DFT results

With PBEsol, we obtain for InGa4PAs4 [R3m] (+1.5% (0001) biaxial strain) a min. optical phonon freq. at Γ (imag. as negative) of 37.59 1/cm.
Calculations on CoAl2 [Fm-3m] (on the lattice of PtAl2) with PBEsol yield a near-Fermi-level density of states (DOS, window half-width ≈ 0.2 eV) of 0.722 states/eV per atom, a Fermi velocity averaged over the Fermi surface of 5.121 10⁵ m/s and a largest on-site spin moment of 0.000 μ_B.
With r2SCAN, we obtain for HfFeIrIn [F-43m] (+2.4% (110) biaxial strain) a min. optical phonon freq. at Γ (imag. as negative) of 145.5 1/cm.
Calculations on NbCo3Al2 [P4/mmm] with r2SCAN yield an average volume per atom of 12.1 A^3/atom.